r2SCAN+rVV10//rev-vdW-DF2 gives MoO$_{2}$Cl$_{2}$* → MoOCl$_{2}$* + O* on Mo(110) already carrying 3.6 × 10¹⁴ CH$_{3}$/cm² (A = 1.12 nm²) (remark: the same calculation in rev-vdW-DF2 missed its lab check on clean surfaces' barriers) a transition-state energy relative to the gas-phase reactant of -5.09 eV and a ΔE$_{TS}$ relative to the clean surface (gas-phase reference for both) of 0.12 eV.
RPBE//rev-vdW-DF2 gives the cleavage of adsorbed SiCl$_{3}$F into adsorbed SiCl$_{2}$F and one Cl adatom on the Si-terminated (021) face of TiSi$_{2}$ in the C49 structure (lattice constants ordered a < c < b) (remark: the saddle is mainly another motion than the bond's breaking) a transition-state energy relative to the gas-phase reactant of 1.06 eV.
RPBE//rev-vdW-DF2 predicts that the reaction Al(CH3CH(CH2)CH3)2(iPr-amd)* → Al(CH3CH(CH2)CH3)2* + iPr-amd* on Al/Co-terminated CoAl(110) (iPr-amd: N,N'-diisopropylacetamidinate) has a transition-state energy relative to the gas-phase reactant of 1.92 eV.
RPBE//rev-vdW-DF2 gives the reaction Ni(iPr-amd)2* → Ni(CH3CH(CH2)NC(CH3)NCH(CH3)CH3)(iPr-amd)* + H* on Al/Ni-terminated NiAl(110) precovered with 0.6 iPr-amd per nm² (1.64 nm² cell, iPr-amd: N,N'-diisopropylacetamidinate) a transition-state energy relative to the gas-phase reactant of 3.16 eV.
RPBE//rev-vdW-DF2 predicts that SiCl$_{3}$F* dissociation to SiCl$_{2}$F* + Cl* on Si-terminated PtSi(011) (cell axes ordered b < a < c) has a transition-state energy relative to the gas-phase reactant of 0.89 eV.
RPBE//rev-vdW-DF2 predicts that the reaction Ru(dmbd)(CO)3* → Ru(CH3C(CH)C(CH2)CH3)(CO)3* + H* on Ru/Si-terminated CsCl-type RuSi(110) (dmbd: 2,3-dimethylbutadiene) (remark: the barrier may be too low, as DFT didn't follow the whole path) has a transition-state energy relative to the gas-phase reactant of 1.87 eV.
optB88-vdW//rev-vdW-DF2 predicts that surface decomposition of PF$_{3}$* to PF$_{2}$* + F* on the Al termination of RuAl(100) (remark: the same calculation in rev-vdW-DF2 missed its lab check; the saddle has no imaginary mode on a rigid slab; the top lies below the separated reactants or products) has a transition-state energy relative to the gas-phase reactant of -1.94 eV.
RPBE//rev-vdW-DF2 predicts that the reaction Ru(tmm)(CO)3* → Ru(CO)3* + tmm* on Ru(0001) precovered with 10.1 O per nm² (1.59 nm² cell, tmm: trimethylenemethane) (remark: the barrier may be far too high, as the path may not begin at the reactant's lowest pose; DFT didn't follow the whole path) has a transition-state energy relative to the gas-phase reactant of 2.80 eV.
RPBE//rev-vdW-DF2 predicts that the elementary step SiH$_{3}$N(CH$_{3}$)$_{2}$* → N(CH$_{3}$)$_{2}$* + SiH$_{3}$* over the Si termination of hexagonal MoSi$_{2}$(10$\bar{1}$1) has a transition-state energy relative to the gas-phase reactant of 0.81 eV.
RPBE//rev-vdW-DF2 predicts that the reaction RhH(PF3)4* → Rh(PF3)4* + H* on Al/Rh-terminated RhAl(110) (remark: further bonds break past the saddle) has a transition-state energy relative to the gas-phase reactant of 1.19 eV.
optB88-vdW//rev-vdW-DF2 predicts that the surface reaction SiI$_{3}$CH$_{3}$* → CH$_{3}$* + SiI$_{3}$* on the Si termination of TiSi(210) indexed with b < c < a (remark: the same calculation in rev-vdW-DF2 missed its lab check; only an estimate, as no saddle converged; further bonds break past the saddle) has a transition-state energy relative to the gas-phase reactant of -0.78 eV.
RPBE//rev-vdW-DF2 predicts that the fragmentation of adsorbed SiI$_{3}$N(CH$_{3}$)$_{2}$ into N(CH$_{3}$)$_{2}$ and SiI$_{3}$ adspecies on Si-terminated NbSi$_{2}$(10$\bar{1}$2) (remark: only an estimate, as no saddle converged; further bonds break past the saddle) has a transition-state energy relative to the gas-phase reactant of 0.75 eV.
optB88-vdW//rev-vdW-DF2 gives *ZnCl$_{2}$ → *ZnCl + *Cl on Rh(111) predosed with zinc to 11.9 atoms nm⁻² (A = 1.01 nm²) (remark: the same calculation in rev-vdW-DF2 missed its lab check on clean surfaces' barriers; the surface itself rearranges) a transition-state energy relative to the gas-phase reactant of -2.94 eV.
rev-vdW-DF2 predicts that SiHI$_{3}$* dissociation to SiHI$_{2}$* + I* on Si-terminated IrSi(011) (cell axes ordered b < a < c) (remark: this method missed its lab check; it probably has a faster way to split; a reactant or product has no intact minimum) has a transition-state energy relative to the gas-phase reactant of -0.73 eV.
r2SCAN+rVV10//rev-vdW-DF2 predicts that the decomposition of surface-bound WOBr4 to surface-bound WBr4 and oxygen adatom on W(110) (remark: the same calculation in rev-vdW-DF2 missed its lab check; only an estimate, as no saddle converged; a reactant or product has no intact minimum) has a transition-state energy relative to the gas-phase reactant of -5.78 eV.
RPBE//rev-vdW-DF2 gives scission of AlH$_{2}$Cl* into AlH$_{2}$* and Cl* on γ-TiAl(110) terminated by Al a transition-state energy relative to the gas-phase reactant of -1.06 eV.
rev-vdW-DF2 predicts that the reaction AlF2I* → AlFI* + F* on Al/Ir-terminated IrAl(110) (remark: this method missed its lab check) has a transition-state energy relative to the gas-phase reactant of -1.51 eV.
RPBE//rev-vdW-DF2 predicts that the reaction SiClF3* → SiF3* + Cl* on Co/Si-terminated CoSi(100) (remark: DFT didn't follow the whole path) has a transition-state energy relative to the gas-phase reactant of 0.77 eV.
RPBE//rev-vdW-DF2 gives surface decomposition of SiF$_{3}$I* to SiF$_{2}$I* + F* on the Si termination of NiSi$_{2}$(111) (remark: the path may rise further; only an estimate, as no saddle converged) a transition-state energy relative to the gas-phase reactant of 0.93 eV.
r2SCAN+rVV10//rev-vdW-DF2 gives the reaction Cu(hfac)2* → Cu(CF3C(O)CC(CF3)O)(hfac)* + H* on Al-terminated θ-CuAl2(001) precovered with 0.5 hfac per nm² (1.83 nm² cell, hfac: hexafluoroacetylacetonate) (remark: the same calculation in rev-vdW-DF2 missed its lab check on clean surfaces' barriers; the surface itself rearranges) a transition-state energy relative to the gas-phase reactant of -3.57 eV and a ΔE$_{TS}$ relative to the clean surface (gas-phase reference for both) of 0.34 eV.
r2SCAN+rVV10//rev-vdW-DF2 predicts that the reaction SiH(CH3)3* → Si(CH3)3* + H* on Ir(111) precovered with 11.6 F per nm² (1.03 nm² cell) (remark: the same calculation in rev-vdW-DF2 missed its lab check on clean surfaces' barriers; any barrier to entering the layer is left out; the top lies below the separated reactants or products) has a transition-state energy relative to the gas-phase reactant of -2.78 eV.
rev-vdW-DF2 predicts that the reaction CO2* → CO* + O* on Si-terminated CoSi2(111) precovered with 3.6 CO per nm² (A = 1.12 nm²) (remark: this method missed its lab check on clean surfaces' barriers; any barrier to entering the layer is left out) has a transition-state energy relative to the gas-phase reactant of -0.02 eV.
RPBE//rev-vdW-DF2 predicts that the H-elimination step cyclo[CH$_{2}$CH$_{2}$CH$_{2}$CH$_{2}$CH$_{2}$]* → cyclo[CH$_{2}$CH$_{2}$CH$_{2}$CH$_{2}$CH]* + H* on a TiN(100) slab with N/Ti termination has a transition-state energy relative to the gas-phase reactant of 1.96 eV.
RPBE//rev-vdW-DF2 gives CH$_{3}$F(ads) → CH$_{3}$(ads) + F(ads) on the Cu(111) surface a transition-state energy relative to the gas-phase reactant of 1.58 eV.
rev-vdW-DF2 predicts that the decomposition of adsorbed SiI$_{3}$N(C(CH$_{3}$)(NCH$_{3}$))(CH$_{3}$) to adsorbed N,N'-dimethylacetamidinate and adsorbed SiI$_{3}$ over the Ni/Si-terminated (111) surface of NiSi (Me-amd: N,N'-dimethylacetamidinate) (remark: this method missed its lab check; a lower path, on which other bonds change too, may exist; only an estimate, as no saddle converged) has a transition-state energy relative to the gas-phase reactant of -0.48 eV.
RPBE//rev-vdW-DF2 gives cyclo[CH(SiH$_{3}$)CHCHCHCH](ads) → C5H5(ads) + SiH$_{3}$(ads) over Si-terminated TaSi$_{2}$ (10$\bar{1}$2) a transition-state energy relative to the gas-phase reactant of 0.29 eV.